First-principles data

Compound, Space group, System, Functional, Remark, Result
TlKI2, R-3m, "Pb_Tl, site fraction 1/7", MS-PBEl, -, net spin moment of the cell 0.999 μB; largest spin moment on one atom 0.291 μB
W2SSe3, Pmm2, "As substituting for Se (site 1 of 3), 1 in 12", DFT-LDA, "doubtful: the moment doesn't fit the electron count, so bands are partly filled on this k-mesh", net spin moment of the cell 0.643 μB; largest spin moment on one atom 0.077 μB
BaH4O2Br2, C2/c, "V_H^{0} (site 2 of 2), 36-atom simulation cell", r2SCAN+D3(BJ), -, net spin moment of the cell 1 μB; largest spin moment on one atom 0.291 μB
Sb4Te3, R-3m, "Nb substituting for Sb (6-fold site), 1 in 28", r2SCAN+rVV10, "doubtful: the moment doesn't fit the electron count, so bands are partly filled on this k-mesh", net spin moment of the cell 2.494 μB; largest spin moment on one atom 1.713 μB
In5IrCe, P4/mmm, "Ga_In (12-fold site), site fraction 1/20", DFT (PBEsol), doubtful, net spin moment of the cell 2.835 μB
PtZrHfS6, P3m1, "N_S (site 5 of 6), site fraction 1/24", rVV10, -, net spin moment of the cell 1 μB; largest spin moment on one atom 0.639 μB
dibismuth tetroxide, P-1, "Cr_Bi (6-fold site), site fraction 1/12", r2SCAN meta-GGA, -, net spin moment of the cell 1 μB
Al2BiLaO6, R3, "Sn_Bi, site fraction 1/4", DFT (PBEsol), -, net spin moment of the cell 1 μB; largest spin moment on one atom 0.225 μB
Sn2BaF5I, Pmma, "V_Ba^{0}, 36-atom simulation cell", optPBE-vdW, "doubtful: the moment doesn't fit the electron count, so bands are partly filled on this k-mesh", net spin moment of the cell 1.209 μB; largest spin moment on one atom 0.155 μB
AlGa3SiO8, Cm, "N_O (site 6 of 8), site fraction 1/16", r2SCAN meta-GGA, -, net spin moment of the cell 1 μB; largest spin moment on one atom 0.623 μB
barium bismuth oxide, R3, "Pb_Bi (site 2 of 2), site fraction 1/8", DFT-LDA, -, net spin moment of the cell 0.998 μB; largest spin moment on one atom 0.062 μB
CsLiTeCl6, P312, "neutral Cs interstitial, 27-atom cell", DFT-LDA, doubtful, net spin moment of the cell 0.005 μB; largest spin moment on one atom 0.000 μB
Hf2PbSrO6, Amm2, "Au_Pb, site fraction 1/4", HLE16, -, net spin moment of the cell 1 μB; largest spin moment on one atom 0.370 μB
VZr2NaF11, C2/m, "Cl_F (site 4 of 5), site fraction 1/22", r2SCAN+rVV10, -, net spin moment of the cell 6 μB; largest spin moment on one atom 2.393 μB
ordered In0.375Al0.625P, R3m, "Ti_Al (site 4 of 5), site fraction 1/20", DFT (PBEsol), -, net spin moment of the cell 1 μB; largest spin moment on one atom 0.678 μB
Cs2PoCl2Br4, I4/mmm, "Bi_Po, site fraction 1/4", WC, -, net spin moment of the cell 0.998 μB; largest spin moment on one atom 0.151 μB
wurtzite cadmium(II) selenide, -, "Nb_Cd, x_Nb = 12.5%", r2SCAN meta-GGA, "doubtful: the moment doesn't fit the electron count, so bands are partly filled on this k-mesh", net spin moment of the cell 2.594 μB; largest spin moment on one atom 1.726 μB
LiSrCrF6, P312, "neutral H interstitial, 27-atom cell", r2SCAN meta-GGA, -, net spin moment of the cell 10 μB
Sc4Y3N7, R-3m, "V_Y^{0} (site 1 of 2), 42-atom simulation cell", DFT (PBEsol), doubtful: it relaxed to a cell whose proportions differ from the given one's by over 8%, net spin moment of the cell 1.799 μB; largest spin moment on one atom 0.284 μB
CuKSe, P63/mmc, "P_Se, site fraction 1/8", B3PW91, "doubtful: a missing or small moment may come from starting with too little spin, or none", net spin moment of the cell 0.000 μB; largest spin moment on one atom 0.000 μB
CdAl2SnO6, R3, "Na substituting for Cd, 1 in 7", r2SCANh, doubtful, net spin moment of the cell 1 μB
VY2O5, C2/c, "Ca_V, site fraction 1/4", TASK, -, net spin moment of the cell 1 μB; largest spin moment on one atom 1.005 μB
K4OBr2, I4/mmm, "V_K^{0} (14-fold site), 35-atom simulation cell", r2SCAN meta-GGA, -, net spin moment of the cell 1 μB; largest spin moment on one atom 0.214 μB
ordered In0.5Ga0.25Al0.25Sb, P-4m2, "Cd_In (site 2 of 3), site fraction 1/8", HSE06 hybrid DFT, doubtful, net spin moment of the cell 0.000 μB; largest spin moment on one atom 0.000 μB
tetragonal WO3, P4/ncc, "Co substituting for W, 1 in 8", DFT (PBEsol), -, net spin moment of the cell 3 μB; largest spin moment on one atom 1.103 μB
copper(II) metasilicate, Pmma, "Ti_Si, x_Ti = 25%", DFT (PBEsol), not the ground state, net spin moment of the cell 4 μB; largest spin moment on one atom 0.680 μB
SnSb2Te4, R-3m, "Cr_Sb, site fraction 1/8", rVV10, -, net spin moment of the cell 3 μB; largest spin moment on one atom 3.124 μB
Cs2TeOF4, Cmcm, "V_Cs^{0} (5-fold site), 32-atom simulation cell", r2SCAN meta-GGA, -, net spin moment of the cell 1 μB; largest spin moment on one atom 0.140 μB
GaIn2NaI4, P2/m, "I_Na^{0}, 32-atom simulation cell", mBEEF, "doubtful: the moment doesn't fit the electron count, so bands are partly filled on this k-mesh", net spin moment of the cell 0.666 μB; largest spin moment on one atom 0.138 μB
Mn2CaNAs, Cmcm, "Ca_i^{0}, 30-atom simulation cell", r2SCAN+rVV10, -, net spin moment of the cell 0.001 μB; largest spin moment on one atom 3.349 μB
CuRhIrBa, R3m, "In_Ir, site fraction 1/8", DFT (PBEsol), doubtful, net spin moment of the cell 1.54 μB
SnGa2Mg3O8, Cm, "V_Ga^{0} (site 2 of 2), 28-atom simulation cell", DFT (PBEsol), -, net spin moment of the cell 3 μB; largest spin moment on one atom 0.569 μB